First-principles data

According to r2SCAN+rVV10, C$_{12}$H$_{12}$BiBr$_{3}$N$_{2}$ (P$\bar{1}$, no. 2) has a mean Bader charge on nitrogen atoms of -1.37 e, a mean Bader charge on hydrogen atoms of 0.07 e, a mean Bader charge on carbon atoms of 0.17 e, a mean Bader charge on bismuth atoms of 1.60 e and a mean Bader charge on bromine atoms of -0.59 e.

According to r2SCAN meta-GGA, Ga$_{2}$MgPt$_{4}$Y (R$\bar{3}$m, no. 166) has a mean Bader charge on yttrium atoms of 1.87 e, a mean Bader charge on magnesium atoms of 1.63 e, a mean Bader charge on platinum atoms of -1.22 e and a mean Bader charge on gallium atoms of 0.70 e.

At the r2SCAN+rVV10 level, La$_{2}$(C$_{3}$H$_{2}$O$_{6}$)$_{3}$·6H$_{2}$O (R32, no. 155) shows a mean Bader charge on lanthanum atoms of 2.35 e, a mean Bader charge on hydrogen atoms of 0.65 e, a mean Bader charge on carbon atoms of 1.55 e and a mean Bader charge on oxygen atoms of -1.26 e.

At the r2SCAN+rVV10 level, Br$_{6}$Cd$_{2}$Ge (P$\bar{3}$1m, no. 162) shows a mean Bader charge on cadmium atoms of 1.08 e, a mean Bader charge on germanium atoms of 1.00 e and a mean Bader charge on bromine atoms of -0.53 e.

At the r2SCAN meta-GGA level, MgHf2Pt9 (P4/mmm) shows a mean Bader charge on magnesium atoms of 1.65 e, a mean Bader charge on hafnium atoms of 2.00 e and a mean Bader charge on platinum atoms of -0.63 e.

At the r2SCAN meta-GGA level, IrRhPdS4 (Imma, orthorhombic) shows a mean Bader charge on palladium atoms of 0.32 e, a mean Bader charge on rhodium atoms of 0.58 e, a mean Bader charge on iridium atoms of 0.62 e and a mean Bader charge on sulfur atoms of -0.38 e.

According to r2SCAN+rVV10, K$_{3}$S$_{6}$U$_{2}$Y (C2/m, no. 12) has a mean Bader charge on potassium atoms of 0.80 e, a mean Bader charge on yttrium atoms of 2.00 e, a mean Bader charge on uranium atoms of 1.93 e and a mean Bader charge on sulfur atoms of -1.38 e.

According to r2SCAN meta-GGA, P$_{2}$TaTi (P$\bar{3}$m1, no. 164) has a mean Bader charge on titanium atoms of 1.48 e, a mean Bader charge on tantalum atoms of 1.48 e and a mean Bader charge on phosphorus atoms of -1.48 e.

At the r2SCAN+rVV10 level, At$_{5}$Ca$_{4}$P (C2/m, no. 12) shows a mean Bader charge on calcium atoms of 1.47 e, a mean Bader charge on phosphorus atoms of -2.08 e and a mean Bader charge on astatine atoms of -0.76 e.

At the r2SCAN+rVV10 level, PdCr(NH3)4O4 (I41/amd) shows a mean Bader charge on palladium atoms of 0.75 e, a mean Bader charge on chromium atoms of 2.18 e, a mean Bader charge on oxygen atoms of -0.97 e, a mean Bader charge on nitrogen atoms of -1.15 e and a mean Bader charge on hydrogen atoms of 0.46 e.

According to r2SCAN meta-GGA, Al$_{5}$RuZr (P4/mmm, no. 123) has a mean Bader charge on zirconium atoms of 1.03 e, a mean Bader charge on ruthenium atoms of -4.69 e and a mean Bader charge on aluminum atoms of 0.73 e.

At the r2SCAN meta-GGA level, AlCr$_{5}$Se$_{8}$ (F$\bar{4}$3m, no. 216) shows a mean Bader charge on aluminum atoms of 2.20 e, a mean Bader charge on chromium atoms of 1.20 e and a mean Bader charge on selenium atoms of -1.03 e.